DD-r²SCAN gives aluminum-site zinc paired with aluminum-site zinc in wurtzite aluminum nitride (in its lowest form at each charge) (remark: not checked against measurements) a lowest principal value of the force dipole tensor at defect charge q = -1, Fermi level at the top of the valence band (positive when it dilates the crystal) of 2.1 eV, a middle eigenvalue of the elastic dipole tensor, charge state -1, E_F at the valence band maximum (positive for lattice expansion) of 15.7 eV and a largest principal elastic dipole component, q = -1, Fermi level referenced to and set at the VBM (positive sign for lattice dilation) of 15.9 eV.

HISS predicts that interstitial Si near the interface of Si4O5N2 on Si(001) (0.3 Å into the amorphous Si4O5N2 from interface 1, bonded to 1 N + 3 Si at charge +2, bonded to 1 O + 2 Si at charge -2, Fermi level at the VBM of Si, against Si) (remark: one site in one model; includes a wider rearrangement of the stack; a charge may be bound only by the small cell; not checked against measurements) has a defect formation energy in charge state -1 of 3.57 eV.

RPBE//rev-vdW-DF2 predicts that the reaction Rh(EtCp)(cod)* → Rh(cyclo[CH2CH2CHCHCH2CHCHCH])(EtCp)* + H* on Rh(211) precovered with 7.3 CO per nm² (1.78 nm² cell, cod: 1,5-cyclooctadiene) (remark: the saddle has no imaginary mode on a rigid slab; the reactant is unbound in this method, so this means little) has an activation energy (E_a) relative to the adsorbed reactant state of 1.39 eV.

r²SCAN+rVV10 gives the reaction C5H5* + H* → CpH (ligand's removal by adsorbed hydrogen; following CpH → C5H5* + H*) on bare Cu(111) (0.88 nm² cell) (remark: not checked against measurements) a forward activation energy of 1.14 eV, a reverse reaction barrier relative to the adsorbed product state of 0.58 eV and an overall energy barrier including desorption (largest rise from any state to a later one) of 1.49 eV.

r²SCAN with a full core hole gives an O atom (neighbours Zn at 2.02 Å (which has 4 O), In at 2.10 Å (5 O), In at 2.14 Å (4 O), In at 2.19 Å (6 O)) in amorphous In-Zn oxide (In:Zn = 2:1) (defect-free, quenched sample 6, 1 eV broadening, energy scale calibrated to ZnO's measured peak) (remark: such values missed their lab check; a learned potential made the glass) an O K-edge absorption onset at a cross section of 0.25 Mb of 532.05 eV, a center of mass of the O K-edge XAS spectrum between 528 and 548 eV of 538.18 eV, an O K-edge XAS peak position (1st of 3 peaks) of 533.9 eV, an O K-edge absorption peak energy (2nd of 3 peaks) of 536.7 eV and an O K-edge absorption peak energy (3rd of 3 peaks) of 538.2 eV.

r2SCAN gives B on Si's site next to P on Si's site in Si2N2O (Cmc21) (charge 0, C1 symmetry, local vibrational mode: the 2nd highest of 2, mostly of atoms other than the defect's P and B, in a phonon gap) (remark: its lab check passed, but had no case like this) a harmonic wavenumber of 867 1/cm.

PBEsol on r²SCAN geometries gives nitrogen-site beryllium in MoN (molybdenum mononitride) (Pnma) (remark: not checked against measurements; the perfect host can distort, which makes this less sure) a solution energy of Be relative to bulk Be and N2 of 2.93 eV.

DD-r²SCAN predicts that Ti on Hf's site next to interstitial H in HfO2 (Pca21) (in its lowest form at each charge) (remark: not checked against measurements) has a defect relaxation volume for q = 0 of -0.2 Å3.

r2SCAN predicts that Ir on Zr's site in monoclinic ZrO2 (P21/c) (net spin 1 μB at charge -2 and 0 μB at charge -3) (remark: one charge is never the lowest (negative U)) has a configuration coordinate displacement ΔQ for the -2/-3 transition of 1.88 amu^½ Å and a max. atomic displacement, -2/-3 of 0.08 Å.

RPBE//rev-vdW-DF2 predicts that the reaction CH3CH2I* → C2H5* + I* on Mo(110) precovered with 2.3 acac per nm² (1.75 nm² cell, acac: acetylacetonate) (remark: the layer rearranges into a higher form than its reference, and a lower one may exist; the layer has a lower arrangement that the search missed) has an E_a,rev (from separately adsorbed products) of 2.50 eV.

harmonic transition-state theory on optB88-vdW//rev-vdW-DF2 predicts that the reaction CoH(PF3)4* → Co(PF3)4* + H* on Si-terminated CoSi2(111) precovered with 8.1 H per nm² (1.49 nm² cell) (remark: the same calculation in rev-vdW-DF2 missed its lab check on clean surfaces' barriers; the layer has a lower arrangement that the search missed; may be too fast, as any rise to the separated fragments isn't counted) has a log10 of the forward rate constant in s⁻¹ at 200 °C of 11.1, a log10 of the forward rate constant in s⁻¹ at 300 °C of 11.5, a log10 of the forward rate constant in s⁻¹ at 400 °C of 11.7 and a log10 of the reactive uptake coefficient at 300 °C, excluding site blocking by the layer of 0.0.

DD-r²SCAN predicts that oxygen-site carbon paired with the potassium interstitial in low quartz (silica) (net spin 1 μB at charge 0 and 0 μB at charge -1) (remark: such values missed their lab check) has a FWHM at 0 K of the luminescence from electron capture by a centre of charge 0 of 0.70 eV and a luminescence band width at 0 K for capture of a hole by the defect with charge -1 of 0.71 eV.

HSE06 on r²SCAN geometries predicts that an In atom (bonded to 6 O at 2.07 to 2.45 Å) in amorphous InGaO_x (In/Ga = 1/1) (defect-free, quenched sample 7) (remark: such values missed their lab check, which had only other elements; a learned potential made the glass) has a C_Q (e²qQ/h) of ¹¹⁵In of 218 MHz.

RPBE//r²SCAN+rVV10 predicts that the reaction SH* → S* + H* (decomposition of an adsorbed fragment; the group's H moves to a surface As atom that is three or more bonds from its site, and its S atom bonds to a surface Ga atom that is two bonds from its site) at a threefold atom at the trench's edge and the dimer atom that it bears (Ga-SH and As-H) on otherwise clean GaAs(001) with the β2(2×4) reconstruction (2.55 nm² cell) (remark: r2SCAN+rVV10 missed its lab check on barriers) has a forward activation energy of 0.91 eV and a reverse reaction barrier of 0.15 eV.

r2SCAN predicts that carbon-site nitrogen paired with carbon-site sulfur in 4H-silicon carbide (4H polytype, charge +1, on the C site with 4 Si at 1.88 to 1.90 Å and the C site with 4 Si at 1.89 Å, atom: Si with 2 C at 1.85 to 1.86 Å, 1 N at 1.87 Å, 3 Si at 2.40 to 2.58 Å and 1 S at 2.48 Å, 1.9 Å from the defect) has a ground-state Bader charge of Si of 1.87 e and a change in Si Bader charge relative to the perfect crystal of -0.87 e.

PBEsol ΔSCF on HSE06 geometries predicts that an O atom (bonded to 3 Hf at 2.01 to 2.10 Å; 3.1 Å from the defect's centre; 2.7 Å into the amorphous HfO2 from the interface) at an O vacancy with added 2 H (charge -2; 1.1 Å into the amorphous HfO2 from the interface) in a stack of amorphous SiO2 with an amorphous HfO2 overlayer (remark: atoms' shifts narrowly missed their lab check; one small model of the interface) has an O 1s chemical shift relative to the same atom in the absence of the defect of -0.68 eV, an initial-state O 1s binding energy shift relative to the same atom in the defect-free structure of -0.65 eV and a final-state (screening) contribution to the O 1s binding energy shift relative to the same atom in the defect-free structure of -0.03 eV.

RPBE on rescaled rev-vdW-DF2 geometries predicts that Ru in place of one Al atom in the top plane of the Al/Ru-terminated RuAl(110) surface (remark: the same calculation in rev-vdW-DF2 missed its lab check on pure metals; reference state: magnetic, but relaxed without spin) has a segregation energy E_seg with respect to the same type of site at a depth of 4.2 Å (negative if this site is favoured) of -0.09 eV.

optB88-vdW//rev-vdW-DF2 gives TiF3(ads) → TiF2(ads) + F(ads) on Ti5Si3(0001) with mixed Si/Ti termination (remark: the same calculation in rev-vdW-DF2 missed its lab check; the program warned about an electronic state) an activation energy (E_a) relative to the adsorbed reactant state of 0.59 eV.

PBEsol gives the band of the symmetric Mo-O stretch of O bonded to In and Mo (one mode per cell) at the reacting site after the step MoO2Cl2 → MoO2Cl* + Cl* on bare InP(110) (1.5 nm² cell) (remark: not checked against measurements; the product may have lower forms; rough, from few k-points) a sum of the two in-plane components of the infrared intensity per cell of 730 km/mol.

r2SCAN predicts that an O atom (bonded to 2 In and 2 Zn; 2.58 Å from the defect) at an O vacancy (charge +2; the missing O was bonded to 3 In and 1 Zn; nearest metals In at 2.0 Å, Zn at 2.2 Å, In at 2.4 Å, In at 2.5 Å and In at 3.5 Å) in amorphous InZnO_x (In/Zn = 1/1) (remark: such values missed their lab check; a learned potential made the glass) has a ¹⁷O quadrupole coupling C_Q (eQV_zz/h) of 2.65 MHz and an EFG tensor asymmetry of 0.44.

RPBE//r²SCAN+rVV10 gives the reaction HF(g) → F(surface) + 1/2 H2(g) on clean W(100) surface after uptake of 15.0 F atoms/nm² (0.80 nm² cell) (remark: r2SCAN+rVV10 missed its lab check; r2SCAN+rVV10's magnetism here may be an artefact) a mean energy of reaction for building up this coverage from zero of -1.09 eV.

RPBE//rev-vdW-DF2 predicts that O abstraction from O3* forming O2* and O* on Ir(111) functionalized with 1.9 acac per nm² (1.61 nm² cell, acac: acetylacetonate) (remark: an adsorbed state may be short-lived; it may split as it lands; no saddle was found on the path) has a barrier along the proposed path, relative to the adsorbed reactant of 0.00 eV.

r2SCAN predicts that a Ga atom (bonded to 5 O; to 6 O without the defect; 2.21 Å from the defect) at an O vacancy holding two H (charge +2; as one H on metal and a hydroxyl; the missing O was bonded to 1 In, 1 Ga and 2 Zn; nearest metals Zn at 1.9 Å, Zn at 2.0 Å, Ga at 2.2 Å, In at 2.4 Å and Ga at 3.5 Å) in amorphous In-Ga-Zn-O (In:Ga:Zn = 1:4:1) (remark: not checked against measurements; a learned potential made the glass; the structure isn't a minimum in HSE06; without the cell's charged background, about 0.2 eV higher per unit of positive charge; with the core hole its sign may differ) has an initial-state ΔBE(Ga 1s) vs. the Ga mean in the defect-free film of 0.45 eV and a change in the atom's initial-state Ga 1s binding energy on introducing the defect of 0.11 eV.

rev-vdW-DF2 predicts that Ru(CH2CHCH2)2(cod) adsorbed on Ru(0001) precovered with 10.1 H per nm² (1.59 nm² cell, cod: 1,5-cyclooctadiene) (remark: the search may have missed a lower arrangement of the layer) has a smallest bond length between C of the adsorbate and Ru of the surface of 2.32 Å, a length of the longest Ru-C bond within the adsorbed species of 2.39 Å and a length of the longest C-C bond within the adsorbed species of 1.54 Å.

ωB97M-V/SMD//B3LYP-D4 gives the second TS in the H3O⁺-mediated acidic hydrolysis of the Si-O linkage of SiF3-OSiH3, a SiO2 cluster, in water (no further explicit waters, etchant at 1 mol/L, associative path; at this point: Si-O breaks and H transfer) a WBI(Si–O_leaving) of 0.10, a partial charge on the central Si from IAO population analysis of 2.18 e and an IAO-derived partial atomic charge on the O being displaced of -0.87 e.

LAK on r²SCAN geometries gives an In atom (neighbours O at 2.04, 2.09, 2.30 and 2.37 Å; H at 1.73 Å; nearest metal In at 3.34 Å; 1.73 Å from the defect) at an O vacancy holding two H (charge 0; as two H on metals; the missing O was bonded to 3 In; nearest metals In at 1.9 Å, In at 2.1 Å, In at 2.3 Å, In at 3.1 Å and Ga at 3.4 Å) in amorphous In-Ga-Zn-O (In:Ga:Zn = 2:1:1) (remark: such values missed their lab check, which had only other elements; a learned potential made the glass) a C_Q (e²qQ/h) of ¹¹⁵In of -374 MHz and an EFG tensor asymmetry of 0.86.

HSE06 ΔSCF on r²SCAN geometries gives selenium-site nitrogen in zinc-blende ZnSe (charge -1, atom: Se with 4 Zn at 2.44 to 2.55 Å, 3.9 Å from the defect) (remark: such values missed their lab check, which had only other elements) a ΔE_B(Se 3d) relative to the perfect crystal of -0.42 eV.

HSE06 on r²SCAN geometries predicts that F-doped α-Ga2O3 (R-3c) with 2.08% of the O sites substituted (1.3×10²¹ cm⁻³) (periodic array of neutral dopants, at the undoped r2SCAN lattice, no spin-orbit coupling) (remark: not checked against measurements) has a ΔE_V on doping (host-core aligned) of -0.044 eV, a spectral weight retained by the valence band edge of 95 %, a fraction of the valence band edge state on fluorine of 0.1 %, a shift of the conduction band minimum on doping, referenced to the host atomic cores of -0.224 eV, a band-unfolding weight of the CBM state of 99 % and a CBM weight on F of 0.5 %.

PBEsol predicts that Pd randomly substituted for Cu in CuAl2 (copper dialuminide) (I4/mcm) (2.9 per 100 lattice sites, or 9% of the Cu sites) has a N(E_F) of 0.34 states/(eV atom).

HSE06 on r²SCAN+rVV10 geometries predicts that cubic rocksalt (B1) AlN with zinc and tin substituting 8.33% and 8.33% of the cations, respectively (stress-free, one quasi-random Al40Zn4Sn4N48 cell) (remark: the same calculation in r2SCAN+rVV10 missed its lab check) has an E − E_wz of 383.9 meV per formula unit.

B2GP-PLYP-D3(BJ)//ωB97X-D3(BJ) gives the gas-phase dissociative ionization e⁻ + MnCp(CO)(PF3) → Mn(CO)(PF3) + Cp⁺ + 2 e⁻ (remark: not checked against measurements; a ground state's spin is unsure; spin-contaminated) a 0 K thermochemical threshold energy of 12.23 eV.

RPBE//rev-vdW-DF2 gives the decomposition of adsorbed Si3H8 to adsorbed SiH3SiHSiH3 and adsorbed H on silicon-terminated TaSi2(10-12) with 11.8 preadsorbed silicon atoms per square nanometer (1.53 nm² cell) (remark: not checked against measurements) a surface reaction energy ΔE, each adsorbate in its own cell of -1.42 eV.